First-principles data

orthorhombic Y₃Pd intermetallic (space group Pnma, #62) by r2SCAN => ρ 5.48 g/cm^3, energy relative to competing phases -12 meV atom⁻¹, E_coh 4.60 eV atom⁻¹, N(EF) 0.92 per eV per atom
orthorhombic CoNi₂ intermetallic (space group Immm, #71), (110) surface by RPBE => DFT (RPBE) adsorption energy for N* 0.08 eV